{"formula": "tetragonal cesium superoxide", "sg": "I4/mmm", "xc": "r2SCAN", "remark": "in its own antiferromagnetic order", "magnetization M [μB per atom]": 0.00}